Calculated properties

Si$_{2}$V in P6$_{2}$22, (0001) surface | optB88-vdW//rev-vdW-DF2 (remark: not checked against measurements) | surface energy per unit area 2.18 J m⁻²
vacuum-separated ZrO$_{2}$ (100) slab containing 6 cation planes and constructed from the non-centrosymmetric orthorhombic structure (space group Pca2_1), polar axis along c, clean surfaces | r2SCAN+rVV10 (remark: not checked against measurements) | surface energy per unit area (mean of both faces) 1.77 J m⁻² | energy above the bulk monoclinic (P21/c) polymorph 507.6 meV per cation | total energy of the corresponding bulk phase relative to the bulk m-phase (P21/c) 34.8 meV per cation | abs(E$_{vac}$(top face) − E$_{vac}$(bottom face)) 0.00 eV
a free-standing (100) film of 6 cation layers cut from monoclinic (P21/c) Hf0.5Zr0.5O2, Hf and Zr in alternate planes, with 1 H2O taken up on each face per 27 Å² cell | PBEsol on r2SCAN+rVV10 geometries (remark: the same calculation in r2SCAN+rVV10 missed its lab check) | surface energy per unit area (mean of both faces, relative to the crystal and free H2O at 0 K) 0.67 J m⁻² | adsorption energy per H$_{2}$O relative to the bare film (negative if favorable) -1.760 eV
a free-standing (110) film of 8 cation layers cut from polar orthorhombic (Pca21) HfO2, polar axis c, with 3 H2O taken up on each face per 36 Å² cell | one-shot HSE06 on r2SCAN+rVV10 orbitals and geometries (remark: the same calculation in r2SCAN+rVV10 missed its lab check) | surface energy per unit area (mean of both faces, relative to the crystal and free H2O at 0 K) -0.27 J m⁻² | adsorption energy per H$_{2}$O relative to the bare film (negative if favorable) -1.474 eV
free-standing TiO$_{2}$ in the rutile structure (P42/mnm, (110) slab, thickness = 6 cation layers), bare surfaces | one-shot HSE06 on r2SCAN+rVV10 orbitals and geometries (remark: not checked against measurements) | surface energy per unit area (mean of both faces) 0.49 J m⁻²
Si$_{2}$W, (2 2 $\bar{1}$) face, C11b structure, unreconstructed, vicinal to (110), third lowest-energy edge termination in PBEsol at midway chemical potentials, whose least coordinated atom is W with 5 neighbours, with 1 fewer Si atom per period than the crystal and its terraces would have | LDA on rescaled PBEsol geometries (remark: not checked against measurements) | surface energy per unit area (chemical potentials midway between the pure elements' limits) 3.01 J m⁻²
MoSi$_{2}$, (2 1 $\bar{1}$) face, C11b structure, unreconstructed, vicinal to (110), second lowest-energy edge termination in PBEsol at midway chemical potentials, whose least coordinated atom is Si with 5 neighbours, with 1 more Si atom per period than the crystal and its terraces would have | LDA on rescaled PBEsol geometries (remark: not checked against measurements) | surface energy per unit area (chemical potentials midway between the pure elements' limits) 2.81 J m⁻²
NTi in Fm$\bar{3}$m, (9 $\bar{1}$ 1) face, unreconstructed stepped surface with (100) terraces, edge termination ranked second in stability by PBEsol at midpoint chemical potentials, minimum coordination number 3 (on Ti), N-deficient by 0.5 atoms per period vs. bulk and terraces | r2SCAN+rVV10 on rescaled PBEsol geometries (remark: not checked against measurements; run without spin, though a magnetic state lies lower) | surface energy per unit area (chemical potentials midway between the pure elements' limits) 2.35 J m⁻²
Si$_{2}$Ta in P6$_{4}$22, (10$\bar{1}$1) surface, outer planes as cut: Si/Si/Si/Si at depths of 0.0/0.6/0.7/1.3 Å | RPBE//rev-vdW-DF2 (remark: not checked against measurements) | surface energy per unit area (at mid-range chemical potentials) 1.87 J m⁻²
unsupported monoclinic θ-Al$_{2}$O$_{3}$(010) film (C2/m, 10 cation layers), bare slab, Miller indices for a 11.8 × 2.9 × 5.6 Å cell | one-shot HSE06 on r2SCAN+rVV10 orbitals and geometries (remark: not checked against measurements) | surface energy per unit area (mean of both faces) 1.86 J m⁻² | energy relative to the bulk α (corundum, R-3c) phase 417.1 meV per cation | energy of the crystal that it was cut from relative to the bulk α (corundum, R-3c) phase 45.1 meV per cation
unsupported 6-cation-layer slab model of the (100) surface of cubic fluorite CeO$_{2}$ (Fm-3m), 1 NH$_{3}$ adsorbed on each surface per 29 Å² cell | HSE06 on r2SCAN+rVV10 geometries (remark: not checked against measurements) | surface energy per unit area (mean of both faces, relative to the crystal and free NH3 at 0 K) 1.17 J m⁻² | energy relative to the bulk cubic (fluorite, Fm-3m) phase and free NH3 at 0 K 359.3 meV per cation | adsorption energy per NH$_{3}$ relative to the bare film (negative if favorable) -0.661 eV
(10$\bar{1}$0) slab in vacuum with 6 cation layers cleaved from bulk wurtzite ZnO (space group P6_3mc), 2×1 cell, with 2 × (O replaced by 2 F) on each face per 34 Å² cell | PBEsol on r2SCAN+rVV10 geometries (remark: not checked against measurements) | surface energy per unit area (mean of both faces, relative to the crystal and free HF and H2O at 0 K) -0.10 J m⁻² | energy relative to the bulk wurtzite (P63mc) phase and free HF and H2O at 0 K -17.3 meV per cation | reaction energy relative to the bare film per O replaced by 2 F, consuming HF and releasing H$_{2}$O (negative if favorable) -1.152 eV | abs(E$_{vac}$(top face) − E$_{vac}$(bottom face)) 0.00 eV
Al3Sc, (111) surface, L12 structure, unreconstructed | RPBE on rescaled PBEsol geometries (remark: not checked against measurements) | surface energy per unit area 1.14 J m⁻²
AlRh in Pm$\bar{3}$m, (211) surface | optB88-vdW//rev-vdW-DF2 (remark: not checked against measurements) | surface energy per unit area 2.09 J m⁻²
(10$\bar{1}$0) slab in vacuum with 6 cation layers cleaved from bulk wurtzite GaN (space group P6_3mc), double-sided adsorption, 1 NH$_{3}$ per side per (2×1) cell of 33 Å² | r2SCAN on r2SCAN+rVV10 geometries (remark: not checked against measurements) | surface energy per unit area (mean of both faces, relative to the crystal and free NH3 at 0 K) 0.88 J m⁻² | formation energy from bulk wurtzite (P63mc) and free NH$_{3}$ molecules at 0 K 150.7 meV per cation | adsorption energy per NH$_{3}$ relative to the bare film (negative if favorable) -2.061 eV
Pt$_{2}$Si in I4/mmm, (001) surface, outer planes as cut: Pt2/Si/Pt2/Si at depths of 0.0/1.5/3.0/4.5 Å, axes: 4.0 × 4.0 × 6.0 Å | optB88-vdW//rev-vdW-DF2 (remark: not checked against measurements) | surface energy per unit area (at mid-range chemical potentials) 1.85 J m⁻²